DFT results

According to DFT-PBEsol, WRbO3 (100) [Pm-3m] has a surface energy of 0.90 J/m^2.

According to DFT-r2SCAN, RuNiHf2Sb2 (103) [I-42d] (no spin) (remark: may be polar) has a surface energy of 1.90 J/m^2.

At the r²SCAN+rVV10 level, orthorhombic cesium lead bromide (011) (remark: perhaps lowered by a distortion) shows a surface energy of 0.28 J/m^2.

At the DFT-r2SCAN level, Cr3N4 (10-12) [P-6m2] shows a surface energy of 1.72 J/m^2.

At the DFT-r2SCAN level, HfMgGdRb3O6 (130) [C2] shows a surface energy of 0.66 J/m^2.

At the DFT-r2SCAN level, the (041) surface of Ba2Sr3NiCu4 [Cmcm] shows a surface energy of 0.37 J/m^2.

At the r²SCAN+rVV10 level, the (100) surface of Ba5BeB2N6 [I4/mmm] (remark: may be polar) shows a surface energy of 1.35 J/m^2.

At the r²SCAN+rVV10 level, monoclinic Bi2Rh (11-1) shows a surface energy of 1.06 J/m^2.